First-principles data

At the r2SCAN meta-GGA level, MAX-phase Ti2GeC shows a cell length a of 3.086 Å and a c-axis lattice parameter of 12.895 Å. Experimentally, Ti2GeC (P63/mmc) has a = 3.07, c = 12.93 Å (MAX phase).